DFT results

Nb4VTe4 (Cm) was studied in DFT-r2SCAN, where its elastic shear modulus equals 30 GPa and its Young's modulus equals 75 GPa. Mn4AsPo2 (I4/mmm) was studied in DFT-r2SCAN, where its elastic shear modulus equals 13 GPa and its Young's modulus equals 31 GPa. Within DFT-r2SCAN, triclinic HfZr3O8 (No. 2) is found to have an elastic shear modulus of 95 GPa and a Young's modulus of 244 GPa. Within DFT-r2SCAN, orthorhombic Y2Ru2Al (No. 71) is found to have an elastic shear modulus of 34 GPa and a Young's modulus of 92 GPa. Within r2SCAN+U, rhombohedral Ni3Mn2GeO8 (No. 160) is found to have an elastic shear modulus of 67 GPa and a Young's modulus of 178 GPa. Within DFT-r2SCAN, Mn5Ge3 (P63/mcm) is found to have an elastic shear modulus of 62 GPa and a Young's modulus of 155 GPa. Within DFT-r2SCAN, rhombohedral CaTc(BO3)2 (No. 148) is found to have an elastic shear modulus of 61 GPa and a Young's modulus of 159 GPa. orthorhombic Cs4CuAu3Ge4S16 (No. 65) was studied in DFT-r2SCAN, where its elastic shear modulus equals 5 GPa and its Young's modulus equals 13 GPa. triclinic Cu3Si4O10(OH)2 (No. 2) was studied in r2SCAN+U+rVV10, where its elastic shear modulus equals 29 GPa and its Young's modulus equals 73 GPa. Within r2SCAN+U, monoclinic Mn3PdF8 (No. 3) is found to have an elastic shear modulus of 24 GPa and a Young's modulus of 66 GPa. rhombohedral Ba2LaBiNi2Ru2O12 (No. 148) was studied in DFT-r2SCAN, where its elastic shear modulus equals 70 GPa and its Young's modulus equals 180 GPa. Within DFT-r2SCAN, tetragonal Th4PaPt4Cd (No. 83) is found to have an elastic shear modulus of 21.1 GPa and a Young's modulus of 59.7 GPa. Within r2SCAN+U, monoclinic CaMg12V5O18 (No. 8) is found to have an elastic shear modulus of 122 GPa and a Young's modulus of 293 GPa. cubic TiTaFe2 (No. 225) was studied in DFT-r2SCAN, where its elastic shear modulus equals 91 GPa and its Young's modulus equals 231 GPa. hexagonal Co3Ni4Pt (No. 187) was studied in DFT-r2SCAN, where its elastic shear modulus equals 92 GPa and its Young's modulus equals 243 GPa. Within r2SCAN+U, NaMnO2 (Pmmn) is found to have an elastic shear modulus of 71 GPa and a Young's modulus of 173 GPa. trigonal YMn3O5 (No. 156) was studied in DFT-r2SCAN, where its elastic shear modulus equals 45 GPa and its Young's modulus equals 123 GPa. Within r2SCAN+U, rhombohedral SrNi4O8 (No. 166) is found to have an elastic shear modulus of 53 GPa and a Young's modulus of 135 GPa. hexagonal TiMoN2 (No. 194) was studied in DFT-r2SCAN, where its elastic shear modulus equals 138 GPa and its Young's modulus equals 363 GPa. Ti5FeSb3 (P63/mcm) was studied in DFT-r2SCAN, where its elastic shear modulus equals 59 GPa and its Young's modulus equals 151 GPa. cubic RuCuZn2 (No. 225) was studied in DFT-r2SCAN, where its elastic shear modulus equals 62 GPa. Within r2SCAN+rVV10, AgAt (Fm-3m) is found to have an elastic shear modulus of 13 GPa and a Young's modulus of 36 GPa. orthorhombic Al2SiO5 (No. 44) was studied in DFT-r2SCAN, where its elastic shear modulus equals 49 GPa and its Young's modulus equals 115 GPa. Measurements on Al2SiO5 (sillimanite, Pnma) find a shear modulus of 92.86 GPa (single crystal, isotropic average) and a Young's modulus of 235.9 GPa. tetragonal Cr3Pt4Ga (No. 123) was studied in DFT-r2SCAN, where its elastic shear modulus equals 95 GPa and its Young's modulus equals 244 GPa.